Within GGA-PBEsol, hcp lanthanum (space group #194) (-1.6% biaxial strain in the (0001) plane) is found to have a density of states N(E) averaged over approximately E$_F$ ± 0.2 eV of 1.824 states/eV per atom, an average Fermi velocity of 3.823 10⁵ m/s and a mean in-plane stress σ$_∥$ (positive = tensile) of -0.778 GPa.
Within WC, PdHgPb$_4$ (space group #97) (+1% uniaxial strain along [001]) is found to have a density of states N(E) averaged over approximately E$_F$ ± 0.2 eV of 0.410 states/eV per atom.
Within r²SCAN, Ta$_3$Nb$_2$C$_5$ (space group #166) (-0.5% biaxial strain in the (0001) plane) is found to have a density of states N(E) averaged over approximately E$_F$ ± 0.2 eV of 0.329 states/eV per atom, an energy difference ΔE with respect to the unstrained lattice of 1.211 meV per atom and a mean in-plane stress σ$_∥$ (positive = tensile) of -3.276 GPa.
Within rev-vdW-DF2, MoReS4 (space group R3m) (remark: doubtful: the average over energy may be far from the value at the Fermi level itself, and can even change the other way) is found to have a density of states N(E) averaged over approximately E$_F$ ± 0.2 eV of 0.677 states/eV per atom.